Compound, System, Functional, Remark, Forward reaction barrier from the adsorbed state [eV], TS energy vs. separated reactants [eV], Reverse barrier from the adsorbed products [eV]
"hydroxylated (101) surface of α-cristobalite SiO2, 4.9 OH nm⁻², all single silanols", "reaction O-Sb(OEt)2* + Te(SiMe3)2 → O-Sb(OEt)(Te(SiMe3))* + SiMe3(OEt) (ligand swap with a co-reactant; following O-H* + Sb(OEt)3 → O-Sb(OEt)2* + EtOH; the grafted Sb is bonded to one O of the surface), 1.63 nm² simulation cell", ωB97M-V//r2SCAN+rVV10, not checked against measurements, 0.95, 0.10, 0.85